{"formula": "alpha-Al2O3", "case": "pair made of fluorine incorporated on the oxygen sublattice and the hydrogen interstitial, net spin 1 μB at charge -1 and 0 μB at charge -2, in a metastable form at charge -1", "xc": "hybrid DFT (HSE06)", "remark": "one charge is never the lowest (negative U); it has rearranged away from the named sites; such values missed their lab check", "Franck–Condon relaxation energy in charge state -1 after a vertical transition from charge state -2 [eV]": 2.17, "Huang–Rhys factor on the q = -1 potential energy surface, starting from the q = -2 structure": 54, "energy of the effective phonon mode at charge -1, 1D configuration coordinate for the -1/-2 transition [meV]": 36, "Franck–Condon relaxation energy in charge state -2 after a vertical transition from charge state -1 [eV]": 1.95, "Huang–Rhys factor on the q = -2 potential energy surface, starting from the q = -1 structure": 41, "energy of the effective phonon mode at charge -2, 1D configuration coordinate for the -1/-2 transition [meV]": 42}
{"formula": "amorphous In-Ga-Zn oxide (In:Ga:Zn = 1:2:1)", "case": "O atom (bonded to 2 In and 1 Ga at 1.86 to 2.09 Å), defect-free, quenched sample 8", "xc": "LAK on r2SCAN geometries", "remark": "such values missed their lab check; a learned potential made the glass; the sign means little, as η is near 1", "nuclear quadrupole coupling constant C_Q of ¹⁷O [MHz]": -4.55}
{"formula": "surface step BH2OC(CH3)(CHC(CH3)(O))* → BHOC(CH3)(CHC(CH3)(O))* + H* on the Ir(100) surface", "xc": "optB88-vdW//rev-vdW-DF2", "remark": "the same calculation in rev-vdW-DF2 missed its lab check; a bond is so stretched that an adsorbate may be little more than its pieces; a lower, chelated state may have been missed; no saddle was found on the path", "barrier along the proposed path, relative to the adsorbed reactant [eV]": 0.00}
{"formula": "Ru2Al3", "sg": "I4/mmm", "case": "Re on Al's site, the lowest of the inequivalent sites", "xc": "PBEsol on r2SCAN geometries", "remark": "not checked against measurements", "defect formation energy of dissolved Re, chemical potentials fixed by bulk Re and bulk Al [eV]": 1.73}
{"formula": "3C-SiC", "case": "pair made of aluminum incorporated on the silicon sublattice and boron incorporated on the carbon sublattice, 3C polytype, charge -1, spin 1/2, about C3v symmetry, nucleus: Si with 4 C at 1.87 to 1.89 Å, 4.66 Å from the atom with the most spin, mean of 3 alike", "xc": "r2SCAN on HSE06 geometries", "spin density integrated over the atom's Voronoi cell [electrons]": 0.006}
{"formula": "α-cristobalite SiO2(101) with 4.9 single silanols per nm²", "case": "band of the umbrella of CH3 bonded to O (one mode per cell) at the reacting site after the step O-H* + SiMe3(OMe) → O-SiMe2(OMe)* + CH4, 1.6 nm² cell", "xc": "rev-vdW-DF2", "remark": "such values missed their lab check in r2SCAN+rVV10; the product may have lower forms", "ν̃_harm [cm⁻¹]": 1430}
{"formula": "Y at the Σ19 (116)[1-10] symmetric tilt grain boundary in bcc Mo", "case": "most stable site, one solute atom per 0.61 nm²", "xc": "DFT (r2SCAN)", "closest Y-Mo separation at the solute atom [Å]": 2.76, "q_Bader of the Y solute [e]": 1.55, "Voronoi atomic volume of segregated Y [Å³]": 21.2}
{"formula": "zinc-blende GaP", "case": "niobium incorporated on the gallium sublattice, charge +1, spin 1/2, about D2d symmetry, nucleus: Ga with 4 P at 2.35 to 2.38 Å, 3.91 Å from the atom with the most spin, mean of 8 alike", "xc": "r2SCAN on HSE06 geometries", "spin density integrated over the atom's Voronoi cell [electrons]": 0.016}
{"formula": "reaction Rh(EtCp)(cod)* → Rh(cyclo[C(CHCH3)CHCHCHCH])(cod)* + H* on Rh(211) precovered with 7.9 O per nm²", "case": "1.78 nm² cell, cod: 1,5-cyclooctadiene", "xc": "harmonic transition-state theory on r2SCAN+rVV10//rev-vdW-DF2", "remark": "the same calculation in rev-vdW-DF2 missed its lab check on clean surfaces' barriers; the barrier may be too high, as the path starts above the reactants' lowest state; the surface itself rearranges; the layer rearranges into a higher form than its reference, and a lower one may exist; any barrier to entering the layer is left out; the slab's lower magnetic state isn't used; may be too fast, as any rise to the separated fragments isn't counted", "log10(reaction probability per collision from the gas) at 300 °C, site blocking by the layer ignored": -0.5}
{"formula": "F-decorated O vacancy near the SiO2/Si(001) interface in model 3", "case": "1.8 Å into the amorphous SiO2 from interface 1", "xc": "TASK", "remark": "one site in one model; its depth differs with its charge; the same calculation in HSE06 missed its lab check", "thermodynamic charge-state transition energy (+1/0) from the top of the silicon valence band [eV]": 0.47, "thermodynamic charge-state transition energy (0/-1) from the top of the silicon valence band [eV]": 0.90}
{"formula": "reaction Ni(Me-amd)2(g) + 4 (CH3)2NNH2(g) → Ni(s) + 2 C2H2(g) + 12 HCN(g) + 17 H2(g)", "case": "Me-amd: N,N'-dimethylacetamidinate", "xc": "optB88-vdW//rev-vdW-DF2", "remark": "this method missed its lab check, putting depositions too far uphill", "electronic contribution to the reaction energy [eV]": 22.30, "Gibbs reaction energy at 200 °C, all gases at 1 bar each [eV]": 0.45, "Gibbs reaction energy at 300 °C, all gases at 1 bar each [eV]": -3.15, "Gibbs reaction energy at 400 °C, all gases at 1 bar each [eV]": -6.80}
{"formula": "hydroxylated monoclinic HfO2 (-111) facet with 2.3 terminal OH and 2.3 μ-OH groups per nm²", "case": "C atom (in C8H18HfO2; bonded to O and 3 C; one of 2 alike) of the adsorbed product of the step O-H* + O-Hf(OtBu)3* → (O)2Hf(OtBu)2* + tBuOH (earlier: Hf(OtBu)4 binds at O-H and loses OtBu as tBuOH), coverage 0.76 per nm²", "xc": "r2SCAN on r2SCAN+rVV10 geometries", "remark": "the product may have lower forms", "Bader effective charge of carbon in the ground state [e]": 0.52, "net Bader charge of the core-ionized carbon atom, core-hole charge included [e]": -0.57, "adsorbate's uptake of Bader electrons in response to core ionisation (overstates the charge transfer)": 0.17}
{"formula": "the gas-phase ligand exchange ReCl5 + SiH3N(CH3)2 → Re(N(CH3)2)Cl4 + SiH3Cl", "xc": "PW6B95-D3(BJ)//ωB97X-D3(BJ)", "remark": "not checked against measurements; strong spin-orbit coupling is left out", "enthalpic barrier at 298 K from infinitely separated reactants along the triplet reaction path [kJ mol⁻¹]": -13.6}
{"formula": "polar orthorhombic (Pca21) ZrO2 with Sr on 6.25% of the cation sites and Mo on 6.25% of the cation sites", "case": "stress-free, one quasi-random Zr28Sr2Mo2O64 cell", "xc": "HSE06 on r2SCAN+rVV10 geometries", "remark": "not checked against measurements", "computed bandgap energy (counting any defect levels) [eV]": 3.28}
{"formula": "the reactant complex of the gas-phase protolysis ScBr2Cl + HCl → ScBrCl2 + HBr", "case": "singlet", "xc": "ωB97X-D3(BJ)", "r_H–Br (bond formed during the reaction) [Å]": 2.77, "MBO of the H–Br bond that forms in the reaction": 0.03}
{"formula": "bare GaN(10-10)", "case": "surface N atom (bonded to 3 Ga, and to In of the adsorbate; level with the adsorbate-free surface's top heavy atom) beside intact adsorbed InMe3, coverage 1.01 per nm²", "xc": "r2SCAN ΔSCF on r2SCAN+rVV10 geometries", "remark": "its lab check passed, but had no case like this; at best metastable, as a reacted form is lower", "N 1s core-level binding energy (CLBE, from the surface's pre-adsorption vacuum level, aligned to one measured peak) [eV]": 401.60, "nitrogen 1s core-electron binding energy shift (ΔCEBE) from the same level in the substrate [eV]": -0.19, "initial-state term of ΔE_B(N 1s) relative to the substrate line [eV]": -0.19, "N 1s final-state shift vs. the substrate line [eV]": 0.00}